When Mg2B2O5 (P-1) is calculated with r2SCAN+rVV10, the magnetic moment per atom is 0.00 μ_B/atom.